DFT results

Within r2SCAN+rVV10, orthorhombic CaZrO3(010) on top of orthorhombic FeSe2(101) is found to have an interfacial work of separation of 1.13 J m⁻², a shortest film–substrate distance of 2.23 Å and a dipole-induced potential shift at the interface of -1.93 eV.

Within r2SCAN+rVV10, cubic Pt(111) on top of rhombohedral CaUO4(01-12) (remark: this method failed a lab check: work of separation) is found to have an interfacial work of separation of 1.25 J m⁻².

Within r2SCAN+rVV10, cubic ScPd3(111) on top of cubic VIr3(111) is found to have an interfacial work of separation of 4.79 J m⁻², a shortest film–substrate distance of 2.74 Å and an interfacial contact potential of -0.874 eV.

Within r2SCAN+rVV10, trigonal Ta2C(0001) on top of cubic Be2C(111) (remark: this method failed a lab check: work of separation) is found to have an interfacial work of separation of 4.58 J m⁻².

cubic VN(100) on top of hexagonal SrIn2P2(0001) was studied in r2SCAN+rVV10 (remark: this method failed a lab check: work of separation), where its interfacial work of separation equals 1.48 J m⁻².

P63mc AlN(10-10) on Fm-3m Xe(100) was studied in r2SCAN+rVV10, where its interfacial work of separation equals 0.202 J m⁻², its shortest film–substrate distance equals 3.59 Å and its dipole-induced potential shift at the interface equals 0.437 eV.

Within r2SCAN+rVV10, Fm-3m Pt(111) on P63/mmc TiSe(10-10) is found to have an interfacial work of separation of 3.42 J m⁻², a shortest film–substrate distance of 2.40 Å and an interfacial contact potential of 1.86 eV.

Within r2SCAN+rVV10, the interface between Sc(0001) and LaOCl(001) (matlockite structure) (remark: this method failed a lab check: a work of adhesion's change between two substrates) is found to have an interfacial work of separation of 0.890 J m⁻², an effective work of adhesion min(W_sep, 2γ_metal) of 0.892 J m⁻² and a contact angle θ of 114 deg.

cubic AlP(110) on top of orthorhombic SnS(100) was studied in r2SCAN+rVV10, where its interfacial work of separation equals 0.611 J m⁻², its shortest film–substrate distance equals 2.27 Å and its dipole-induced potential shift at the interface equals 1.18 eV.

cubic CaS(100) on top of cubic BN(100) was studied in r2SCAN+rVV10, where its interfacial work of separation equals 0.734 J m⁻², its shortest film–substrate distance equals 2.02 Å and its dipole-induced potential shift at the interface equals -1.41 eV.

cubic Rb2Se(111) on top of HfO2(011) [Pbca] was studied in r2SCAN+rVV10, where its interfacial work of separation equals 1.13 J m⁻², its shortest film–substrate distance equals 2.57 Å and its dipole-induced potential shift at the interface equals -2.17 eV.

rhombohedral RbNdSe2(10-14) on top of hexagonal BaAgSb(11-20) was studied in r2SCAN+rVV10, where its interfacial work of separation equals 0.596 J m⁻², its shortest film–substrate distance equals 2.77 Å and its dipole-induced potential shift at the interface equals -0.607 eV.

Cd(0001) on LiF(110) (rock salt structure) was studied in r2SCAN+rVV10 (remark: this method failed a lab check: a work of adhesion's change between two substrates), where its interfacial work of separation equals 0.420 J m⁻², its effective work of adhesion min(W_sep, 2γ_metal) equals 0.420 J m⁻² and its contact angle θ equals 95.0 deg.

tetragonal Nb5Te4(110) on top of cubic Al(111) was studied in r2SCAN+rVV10, where its interfacial work of separation equals 0.912 J m⁻², its shortest film–substrate distance equals 2.82 Å and its interfacial contact potential equals -0.0567 eV.

Within r2SCAN+rVV10, P42/mmc PtS(101) on Pm-3m CsPbF3(100) is found to have an interfacial work of separation of 0.632 J m⁻², a shortest film–substrate distance of 2.13 Å and a dipole-induced potential shift at the interface of 2.06 eV.

orthorhombic RuAl2(001) on top of trigonal La2O3(0001) was studied in r2SCAN+rVV10, where its interfacial work of separation equals 1.19 J m⁻², its shortest film–substrate distance equals 1.92 Å and its dipole-induced potential shift at the interface equals 1.68 eV.

Within r2SCAN+rVV10, orthorhombic Mo2C(101) on top of cubic Cu(111), fit 4 is found to have an interfacial work of separation of 3.49 J m⁻², a shortest film–substrate distance of 1.96 Å and an interfacial contact potential of -0.817 eV.

Within r2SCAN+rVV10, cubic SrPd2(111) on top of cubic Cu(111), fit 2 is found to have an interfacial work of separation of 2.19 J m⁻², a shortest film–substrate distance of 2.45 Å and an interfacial contact potential of -1.99 eV.

tetragonal Gd2BiO2(101) on top of tetragonal CaMoO4(001) was studied in r2SCAN+rVV10 (remark: this method failed a lab check: work of separation), where its interfacial work of separation equals 0.975 J m⁻².

Within r2SCAN+rVV10, P-6m2 MoP(10-11) on I4/mmm Sm2O2Te(101) (remark: this method failed a lab check: work of separation) is found to have an interfacial work of separation of 1.26 J m⁻².

Within r2SCAN+rVV10, orthorhombic MgTi2O5(001) on top of rhombohedral Al2O3(01-12), fit 2 is found to have an interfacial work of separation of 1.79 J m⁻², a shortest film–substrate distance of 1.88 Å and a dipole-induced potential shift at the interface of -1.72 eV.

Within r2SCAN+rVV10, cubic Na2S(110) on top of cubic BaS(100) is found to have an interfacial work of separation of 0.685 J m⁻², a shortest film–substrate distance of 2.83 Å and a dipole-induced potential shift at the interface of 0.487 eV.

F-43m BeTe(110) on Cmc21 HfGeTe4(010), fit 2 was studied in r2SCAN+rVV10, where its interfacial work of separation equals 0.139 J m⁻², its shortest film–substrate distance equals 3.70 Å and its dipole-induced potential shift at the interface equals -0.0712 eV.

Within r2SCAN+rVV10, monoclinic NbSb2(10-1) on top of tetragonal Pt2Si(101) is found to have an interfacial work of separation of 1.52 J m⁻², a shortest film–substrate distance of 2.53 Å and an interfacial contact potential of -0.286 eV.

Within r2SCAN+rVV10, cubic Pd13Te3(111) on top of hexagonal Zn(0001) is found to have an interfacial work of separation of 2.81 J m⁻², a shortest film–substrate distance of 2.44 Å and an interfacial contact potential of 0.449 eV.

Within r2SCAN+rVV10, cubic MgPd(111) on top of cubic Cu(111) is found to have an interfacial work of separation of 2.86 J m⁻², a shortest film–substrate distance of 2.52 Å and an interfacial contact potential of -0.477 eV.

Within r2SCAN+rVV10, monoclinic InNbO4(010) on top of monoclinic Ta2O5(111) is found to have an interfacial work of separation of 1.08 J m⁻², a shortest film–substrate distance of 2.07 Å and a dipole-induced potential shift at the interface of -0.263 eV.

Within r2SCAN+rVV10, hexagonal MoSe2(0001) on top of hexagonal BaAgP(0001) is found to have an interfacial work of separation of 0.623 J m⁻², a shortest film–substrate distance of 3.25 Å and a dipole-induced potential shift at the interface of 2.63 eV.

Within r2SCAN+rVV10, Ru(0001) on N-ended TaN(11−21) (ε-TaN structure) is found to have an interfacial work of separation of 3.43 J m⁻², an effective work of adhesion min(W_sep, 2γ_metal) of 3.43 J m⁻², a contact angle θ of 86.8 deg and an equilibrium interfacial distance d0 of 1.29 Å.

cubic Th(110) on top of cubic InAs(110) was studied in r2SCAN+rVV10 (remark: this method failed a lab check: work of separation), where its interfacial work of separation equals 2.06 J m⁻².

tetragonal V3B2(201) on top of tetragonal CuBSe2(101), fit 2 was studied in r2SCAN+rVV10 (remark: this method failed a lab check: work of separation), where its interfacial work of separation equals 2.21 J m⁻².

Pm-3m CsHgF3(100) on P63/mmc GaSe(0001) was studied in r2SCAN+rVV10, where its interfacial work of separation equals 0.450 J m⁻², its shortest film–substrate distance equals 2.83 Å and its dipole-induced potential shift at the interface equals 0.762 eV.